Computed values

| Compound | Functional | Work per unit area to separate the interface into two free surfaces [J/m^2] | d_min (film–substrate) [Å] | Contact potential difference Φ(PtGe2) − Φ(CoSi) [eV] |
|---|---|---|---|---|
| platinum digermanide (101) (Pnnm) on top of cobalt monosilicide (100) (P2_13) | r2SCAN+rVV10 | 2.82 | 2.38 | -0.196 |